clean W(110), reaction MoCl5 → MoCl4* + Cl* at a full inhibitor layer of acetic acid (bound by AcOH → C2H3O2* + ½ H2; 7.4 per nm²), less one molecule per cell,, surface cell area 1.48 nm² by r2SCAN+rVV10 (remark: not checked against measurements; the adsorbed precursor is ionized, so this holds only at about one per cell; the inhibitors move aside, over an unknown barrier) → activation barrier from the adsorbed state 1.07 eV